Computed values

Crystal; Symmetry; Functional; Result
ZnMgLiF₆; P4₂nm; r2SCAN; "closest Zn–F contact distance 1.93 Å; closest Mg–F contact distance 1.96 Å; closest Li–F contact distance 1.99 Å"
PuRb₂Cl₆; P6₃mc; r²SCAN+rVV10; on-site magnetic moment m_Pu 3.85 μB